MS-PBEl predicts that the point defect Bi_Nb (site 1 of 3) in hexagonal Nb6CN5 in P-6m2, #187 (1 in 24) (remark: doubtful: it includes the strain energy of another functional's geometry) has an energy of substitution of 6.43 eV.

HSE06 predicts that the point defect S_Se in a sheet of Sn2Te2Se (1 in 7) has an energy of substitution of 0.16 eV.

PBEsol predicts that Sb substituting for Zr in reidite (ZrSiO4) in I41/a (1 in 4) (remark: doubtful) has an energy of substitution of 7.88 eV.

r²SCAN+D3(BJ)-ATM predicts that Sb substituting for Bi in BiBO3 in P21/c (1 in 8) has an energy of substitution of 0.23 eV.

PET-OMat-S+D3(BJ) (machine-learned potential) gives the point defect C_Ga (site 1 of 3) in rhombohedral Ga7Te10 in R32, #155 (1 in 14) an energy of substitution of 3.90 eV.

HSE06 predicts that the point defect Se_In in Bi2Te3-type In2Te3 (1 in 14) (remark: doubtful: it includes the strain energy of another functional's geometry) has an energy of substitution of 1.19 eV.

BEEF-vdW gives the point defect Sb_Sn in tetragonal Cd3SnTe4 in I-42m, #121 (1 in 4) (remark: doubtful: it includes the strain energy of another functional's geometry) an energy of substitution of 1.20 eV.

rVV10 predicts that Cu substituting for Rh (next to 1 P) in Rh2Ni2AsP in P4mm (1 in 8) has an energy of substitution of 1.52 eV.

HSE06 gives the point defect Ti_Ta (12-fold site) in tetragonal Ta3B2 in P4/mbm, #127 (1 in 18) (remark: doubtful: it includes the strain energy of another functional's geometry) an energy of substitution of 0.03 eV.

r2SCAN gives the point defect K_Sr (site 3 of 3) in δ-SrSiO3 (1 in 6) an energy of substitution of 5.05 eV.

r²SCAN+D3(BJ)-ATM predicts that the point defect B_C (site 2 of 3) in trigonal GeSi5C5Sn in P3, #143 (1 in 30) (remark: doubtful: it includes the strain energy of another functional's geometry) has an energy of substitution of 1.21 eV.

HSE06 gives Zn substituting for Cu in Cu2HgSnS2Te2 in C2 (1 in 8) an energy of substitution of 0.09 eV.

r2SCAN gives the point defect Ca_Rh in tetragonal Ti2Rh in I4/mmm, #139 (1 in 9) an energy of substitution of 4.87 eV.

LDA gives the point defect Ag_Au in trigonal PtAuGa2 in P-3m1, #164 (1 in 9) (remark: doubtful: it includes the strain energy of another functional's geometry) an energy of substitution of 0.52 eV.

r2SCAN predicts that the point defect In_Sn in orthorhombic TlSn2Br5 in Fmmm, #69 (1 in 8) has an energy of substitution of 0.41 eV.

MS-PBEl predicts that the point defect O_N (next to 6 Ta) in trigonal Ta2NbCN2 in P3m1, #156 (1 in 8) has an energy of substitution of -1.56 eV.

PET-MAD-S 1.6 (machine-learned potential) gives Ga substituting for Cu in CaCuO2 in P4/mmm (1 in 8) an energy of substitution of -1.46 eV.

r2SCAN gives the point defect Se_P in orthorhombic Ca5SbP2 in Fmmm, #69 (1 in 8) an energy of substitution of -1.00 eV.

LDA predicts that the point defect S_P in orthorhombic RbKAuP in Ama2, #40 (1 in 8) (remark: doubtful: it includes the strain energy of another functional's geometry) has an energy of substitution of -0.54 eV.

HSE06 gives the point defect I_Te (site 4 of 6) in monoclinic Ge3Bi2Te6 in Cm, #8 (1 in 18) (remark: doubtful: it includes the strain energy of another functional's geometry) an energy of substitution of 0.50 eV.

LDA predicts that the point defect Cd_In (site 3 of 3) in orthorhombic In3N2P in Cmc21, #36 (1 in 12) (remark: doubtful: it includes the strain energy of another functional's geometry) has an energy of substitution of 0.97 eV.

PET-OMat-S (machine-learned potential) gives the point defect Pd_Pt (next to 12 Pt) in cubic Pt7Sn in Fm-3m, #225 (1 in 28) an energy of substitution of -0.11 eV.

r²SCAN+rVV10 gives the point defect Co_Mg in orthorhombic MgZr2N3 in Pnma, #62 (1 in 8) (remark: doubtful: it includes the strain energy of another functional's geometry) an energy of substitution of 2.45 eV.

r2SCAN predicts that the point defect Cr_Ti (6-fold site) in eta-Ti4Cu2O (1 in 16) has an energy of substitution of 1.26 eV.

r²SCAN+D3(BJ)-ATM gives the point defect As_W in wolframite-type MgWO4 in P2/c, #13 (1 in 8) (remark: doubtful: it includes the strain energy of another functional's geometry) an energy of substitution of 6.48 eV.

OFR2 predicts that the point defect Ir_Si in trigonal TaSi2 in P3112, #151 (1 in 18) (remark: doubtful: it includes the strain energy of another functional's geometry) has an energy of substitution of 1.05 eV.

PBEsol gives Al substituting for Ni in L10 NiPt in P4/mmm (1 in 16) an energy of substitution of -2.29 eV.

TM predicts that a vanadium dopant on a Nb site in cubic NbRhCuIn in F-43m, #216 (1 in 8) (remark: doubtful: it includes the strain energy of another functional's geometry) has an energy of substitution of 0.56 eV.

PET-OMat-S (machine-learned potential) predicts that the point defect Sb_Se (site 1 of 3) in monoclinic Cd4Se3Te in Pc, #7 (1 in 12) has an energy of substitution of 1.81 eV.

HSE06 gives the point defect N_O (4-fold site) in triclinic BaCaRu2O8 in P-1, #2 (1 in 24) an energy of substitution of 3.00 eV.

r²SCAN+D3(BJ)-ATM predicts that the point defect Zn_Ga (site 4 of 5) in monoclinic In3Ga5Se6S2 in Pm, #6 (1 in 10) has an energy of substitution of 0.63 eV.

HSE06+D3(BJ) predicts that the point defect I_Se in triclinic NbMoS3Se in P1, #1 (1 in 6) has an energy of substitution of -0.25 eV.